The (100) face of tetragonal HfMn3Pd12 (space group P4/mmm) was studied in r²SCAN, where its surface energy equals 1.76 J/m².

chalcopyrite AgAlS2 (space group I-42d) (temperature: 300) was studied in HSE, where its lattice thermal conductivity along c at 300 K by the Boltzmann equation in HSE06 equals 1.37 W/(m K).

Within rev-vdW-DF2, orthorhombic HfSBr (space group Pmmn) is found to have a net magnetic moment of 0.00 μB per atom.

Within r2SCAN+rVV10, TcAlSi (space group I4mm) is found to have a net magnetic moment of 0.00 μB per atom.

Within HSE, monoclinic BaMn2O4 (space group P21/m) is found to have a free path beyond which half of the heat is carried at 300 K by the Boltzmann equation in HSE06 of 8.3 nm and a share of the heat-carrying phonons' scattering that is by four-phonon collisions at 300 K by the Boltzmann equation in HSE06 of 13.7 %.

RbCu3Se2 (space group P-3m1) (temperature: 600, bands: hse06, doping: 19) was studied in Boltzmann transport at a constant relaxation time (r2SCAN's bands fitted to HSE06's, with spin-orbit coupling), where its Seebeck coefficient with 10¹⁹ holes per cm³ at 600 K from the bands alone equals 420 μV/K, its conductivity mass with 10¹⁹ holes per cm³ at 600 K equals 1.09 mₑ, its complexity factor with 10¹⁹ holes per cm³ at 600 K equals 1.3, its peak power factor with holes at 600 K for 10 fs equals 21.1 μW/(cm K²), its peak power factor with holes at 600 K for 10 fs along the best axis equals 31.2 μW/(cm K²) and its ratio of the best axis's peak power factor with holes at 600 K to the worst axis's at that doping equals 16.0.

Within r²SCAN, orthorhombic sodium monophosphide (NaP) (space group P212121) is found to have a lattice thermal conductivity in its best direction at 300 K by the Boltzmann equation in r2SCAN of 1.35 W/(m K).

Within r²SCAN, the (111) surface of Y3U2O10 (space group C2/m) is found to have a surface energy of 0.80 J/m².

orthorhombic TiV2C (space group Cmcm) was studied in GGA-PBEsol, where its shear modulus equals 122 GPa and its Young's modulus equals 311 GPa.

Within derived from AMSET without the carriers' screening of phonons (r2SCAN's bands fitted to HSE06's, with spin-orbit coupling), and from the phonons' Boltzmann equation (r2SCAN), orthorhombic Ag2CdGeS4 (space group Pna21) is found to have a peak figure of merit with electrons at 600 K for the lattice scaled from 300 K of 0.55.

The (110) face of tetragonal Sr4Bi2O (space group I4mm) was studied in r2SCAN+rVV10, where its surface energy equals 0.74 J/m².

tetragonal ZnBeTe2 (space group I-42d) (bands: hse06, direction: fastest, kelvin: 300, field: 100, length: 50, deformation: 0.5) was studied in ensemble Monte Carlo (on r2SCAN's valleys corrected by HSE06, with an input set by hand) (remark: with an input chosen by hand, with couplings borrowed from higher states), where its electron mobility along the field by Monte Carlo equals 480 cm²/(V s).

tetragonal Pd21Ge8 (space group I41/a) was studied in r²SCAN, where its density equals 10.76 g/cm³, its energy above competing phases equals -3 meV/atom, its cohesive energy equals 4.51 eV/atom and its states at Fermi level equals 0.28 per eV per atom. As measured, it has a density of 10.92 g/cm³ (Pt8Al21 type).

tetragonal ordered Mg0.25Zn0.75Se (space group I-42m) was studied in HSE06 with spin-orbit coupling where it matters, at 300 K, where its density-of-states mass of the holes in HSE06 equals 1.20 mₑ.

Within r2SCAN+rVV10, the (4-2-21) face of trigonal CsSn6Te8 (space group P-3) is found to have a surface energy of 0.38 J/m².

Hf2N2S (space group P-3m1) (temperature: 300) was studied in Boltzmann equation in PET-MAD, on a structure that the potential relaxed and DFT didn't, where its mean lattice thermal conductivity at 300 K by the Boltzmann equation in a learned potential equals 12.06 W/(m K), its lattice thermal conductivity in its best direction at 300 K by the Boltzmann equation in a learned potential equals 14.11 W/(m K), its lattice thermal conductivity in its worst direction at 300 K by the Boltzmann equation in a learned potential equals 7.96 W/(m K), its ratio of the best direction's lattice thermal conductivity to the worst's at 300 K by the Boltzmann equation in a learned potential equals 1.77, its mean lattice thermal conductivity with one isotope of each element at 300 K by the Boltzmann equation in a learned potential equals 12.18 W/(m K) and its mean width of the phonons, as a share of their frequency, at 300 K by the Boltzmann equation in a learned potential equals 1.05 %.

Within r²SCAN, LiAuSb (space group F-43m) is found to have a net magnetic moment of 0.00 μB per atom.

orthorhombic CaPbTi2O6 (space group Pmc21) was studied in GGA-PBEsol, where its bulk modulus equals 138 GPa.

chalcopyrite CuGaTe2 (space group I-42d) was studied in ensemble Monte Carlo (on r2SCAN's valleys corrected by HSE06), where its drift velocity of electrons at 20 kV/cm equals 0.523 10⁷ cm/s.

TmFe2Si2 (space group I4/mmm) was studied in r²SCAN, where its formation energy equals -0.59 eV per atom.

SrMnO2I (space group Cmcm) was studied in r2SCAN+U, where its volume equals 21.6 Å³ per atom.

LiAuTe (space group F-43m) was studied in r²SCAN, where its formation energy equals -0.62 eV per atom.

tetragonal Li2CdGeTe4 (space group I-42m) was studied in r2SCAN+rVV10, where its net magnetic moment equals 0.00 μB per atom.

Cu6MnTaS8 (space group F-43m) was studied in r²SCAN, where its shear modulus equals 25 GPa and its Young's modulus equals 64 GPa.

Hf6CoGa2 (space group P-62m) was studied in r²SCAN, where its shear modulus equals 68 GPa and its Young's modulus equals 173 GPa.

The (111) face of monoclinic BaCuInF7 (space group C2/c) was studied in r²SCAN (remark: may be polar), where its surface energy equals 0.54 J/m².

orthorhombic AgMgGaTe3 (space group C2221) was studied in r²SCAN, where its volume equals 31.7 Å³ per atom.

Within r2SCAN, from the Fermi surface, tetragonal PdAu3 (space group I4/mmm) is found to have a mean plasma frequency of 7.13 eV.

Within r²SCAN, monoclinic Li2Cd2O3 (space group C2/m) is found to have a lattice thermal conductivity in its best direction at 300 K by the Boltzmann equation in r2SCAN of 6.67 W/(m K).

Within r²SCAN, orthorhombic ErRu2IrB2 (space group Cmmm) is found to have a formation energy of -0.64 eV per atom.

rhombohedral Ag2TcCl6 (space group R-3) was studied in r2SCAN+rVV10, where its volume equals 22.4 Å³ per atom.

tetragonal Ba3RuO7 (space group P4/mbm) was studied in r²SCAN, where its bulk modulus equals 84 GPa.